When TiSiO4 (Cmmm, no. 65) ((001) biaxial strain, ε = +0.75%) is calculated with PBEsol (remark: doubtful), the mean high-frequency relative permittivity is 5.774.